Computed values

crystal  space group  theory  electron density of states mass [m_e]  effective density of conduction states at 300 K [per cm³]  distance to the next conduction band [eV]  hole mass [m_e]  hole density of states mass [m_e]  effective density of valence states at 300 K [per cm³]
Ba5Bi4  Cmce  r2SCAN+rVV10  3.3  1.5e+20  0.00  0.62  0.78  1.7e+19